Calculated properties

Ba<sub>2</sub>O<sub>6</sub>SnTi in Amm2 / DFT (PBEsol) / longest Ti bond length in the first coordination shell 1.951 Å
NbTi<sub>9</sub> in P-6m2, uniaxial strain ∥ [0001]: -3% / r2SCAN meta-GGA / volume per atom 17.2 Å^3/atom
ordered WS<sub>1.25</sub>Se<sub>0.75</sub> in Cm / GFN1-xTB (tight binding) / theoretical band-gap energy 1.56 eV
InO<sub>3</sub>Sc in R3c / r2SCAN meta-GGA / theoretical smallest direct gap 3.509 eV
Cr<sub>3</sub>ReSi<sub>4</sub> in R3 / MACE-MPA-0 (machine-learned potential) / polycrystalline shear modulus in the Voigt-Reuss-Hill approximation 124.5 GPa / E<sub>VRH</sub> 313.0 GPa / elastic stiffness coefficient c<sub>11</sub> 372.6 GPa / elastic stiffness coefficient c<sub>12</sub> 126.2 GPa / elastic stiffness coefficient c<sub>13</sub> 138.5 GPa / elastic stiffness coefficient c<sub>33</sub> 379.1 GPa
GeBiSbTe4 in P2, +1.2% equibiaxial strain in (001) / SevenNet-l3i5 (machine-learned potential) / volume per atom 34.3 Å^3/atom
WTeS, sheet / DFT (PBEsol) / theoretical band-gap energy 1.37 eV
Cd<sub>2</sub>MgO<sub>4</sub>Zn in P3m1 / DFT (PBEsol) / volume per atom 13.9 Å^3/atom